- cubic Ga12ZnK4P10 [I-43m], temperature: 900, bands: hse06, carriers: electrons, doping: 19: r2SCAN's bands fitted to HSE06's (with spin-orbit coupling) bandgap of the input band structure (HSE06 with SOC) 1.53 eV
- rhombohedral LiAl3O6H2 [R3m]: r2SCAN density ρ 3.32 g/cc, ΔE vs. competing phases 25 meV per atom, cohesive energy per atom 5.47 eV/atom
- monoclinic CuCsPTe2Se [P21/c]: r2SCAN density ρ 4.78 g/cc, ΔE vs. competing phases 16 meV per atom, cohesive energy per atom 3.01 eV/atom
- monoclinic NiTl2GeO6 [P21/c]: r2SCAN+U G 76 GPa, modulus of elasticity in tension 199 GPa